## GeNiPtSi [Pmn2$_1$], (010)-oriented surface, 10.8 Å thick layer
PBE results
WF: 4.7 eV

## Ge$_2$NbSi$_2$W [Cm]
PET-OMAD-S (machine-learned potential) results
G$_{VRH}$: 129.0 GPa
Hill Young's modulus E$_H$: 309.8 GPa
isotropic Poisson ratio (VRH): 0.201
longitudinal acoustic velocity (polycrystalline average): 6.174 km s⁻¹
polycrystalline shear wave velocity: 3.777 km s⁻¹
Debye temperature from elastic constants: 507.6 K

## AlSSeTl [R3m], neutral aluminum antisite on the selenium site (Al$_{\mathrm{Se}}$), 28 atoms per supercell, pure elements as reference
PBE results
remark: doubtful: it includes the strain energy of another functional's geometry
ΔE$_f$: 3.4 eV

## ordered Cd$_{0.75}$Zn$_{0.25}$Se [Cm], (010)-oriented surface, 4.2 Å thick layer
PBEsol+D3(BJ) results
theoretical lowest direct bandgap: 2.566 eV